{"compound": "decomposition of surface-bound CH3CH(CH3)OH to surface-bound CH3C(CH3)OH and H on Ru(0001) with 11.8 coadsorbed F atoms per nm²", "system": "1.02 nm² of surface per periodic cell", "method": "rev-vdW-DF2", "remark": "this method missed its lab check on clean surfaces' barriers; the barrier may be too high, as the path starts above the reactants' lowest state; the barrier may be too low, as DFT didn't follow the whole path; any barrier to entering the layer is left out", "E_TS − E(gas-phase reactant) [eV]": -0.21}
{"compound": "reaction MoCp2Cl2* → MoCpCl2* + (Cp)* on Mo(110) precovered with 1.7 (Cp) per nm²", "system": "1.75 nm² of surface per periodic cell", "method": "RPBE//rev-vdW-DF2", "remark": "the path may rise further; any barrier to entering the layer is left out; only an estimate, as no saddle converged", "E_TS − E(gas-phase reactant) [eV]": 0.60}
{"compound": "reaction Rh(C2H4)2(acac)* → Rh(C2H4)(acac)* + C2H4* on Rh(111) precovered with 23.5 B per nm²", "system": "1.57 nm² cell, acac: acetylacetonate", "method": "rev-vdW-DF2", "remark": "this method missed its lab check on clean surfaces' barriers; the layer has a lower arrangement that the search missed; the surface itself rearranges; the search may have missed a lower arrangement of the layer", "E_TS − E(gas-phase reactant) [eV]": -1.74}
{"compound": "elementary step CH3CH(CH3)OH* → CH3C(CH3)OH* + H* on Ir(111) precovered with 1.9 cyclopentadienyl groups per nm²", "system": "1.61 nm² of surface per periodic cell", "method": "rev-vdW-DF2", "remark": "this method missed its lab check on clean surfaces' barriers; the layer has a lower arrangement that the search missed; any barrier to entering the layer is left out", "E_TS − E(gas-phase reactant) [eV]": 0.11}